Computed values

* trigonal LaLuCN2O2 in P3m1: PBEsol electron effective mass m* 0.77 m₀